Simulation summary

1. CaBi₂PuO₈ (calcium bismuth plutonium oxide) [Cmmm]: r2SCAN meta-GGA Fermi-level DOS including spin-orbit effects 0.07 per eV per atom
2. Mg₂TaPd₈ intermetallic [C2/m]: r2SCAN meta-GGA Fermi-level DOS including spin-orbit effects 0.51 per eV per atom
3. Ag3Ga2Sn2 [P-1]: r2SCAN meta-GGA Fermi-level DOS including spin-orbit effects 0.33 per eV per atom
4. Ga₂AgIr₂MnTi₂ [P4̄m2]: r2SCAN meta-GGA Fermi-level DOS including spin-orbit effects 0.51 per eV per atom
5. LaPtGe (lanthanum platinum germanide) [P6̄m2]: r2SCAN meta-GGA Fermi-level DOS including spin-orbit effects 0.68 per eV per atom
6. Mg2Ir5AlP2 [P4/mbm]: r2SCAN meta-GGA Fermi-level DOS including spin-orbit effects 0.26 per eV per atom, binding energy per atom relative to free atoms (SOC included) 5.14 eV atom⁻¹
7. ScCoSb [P-62m]: r2SCAN meta-GGA Fermi-level DOS including spin-orbit effects 0.18 per eV per atom
8. Ti₅AuSn₃ intermetallic [Ima2]: r2SCAN meta-GGA Fermi-level DOS including spin-orbit effects 0.69 per eV per atom
9. Cu3Ni3Te8 [R-3m]: r2SCAN meta-GGA Fermi-level DOS including spin-orbit effects 0.59 per eV per atom
10. AgRhSnS3 [Cmcm]: r2SCAN meta-GGA Fermi-level DOS including spin-orbit effects 0.16 per eV per atom
11. Ni₂BaSbAs [I4mm]: r2SCAN meta-GGA Fermi-level DOS including spin-orbit effects 0.69 per eV per atom
12. La₃Pd₇Sb₄ (lanthanum palladium antimonide) [C2/m]: r2SCAN meta-GGA Fermi-level DOS including spin-orbit effects 0.48 per eV per atom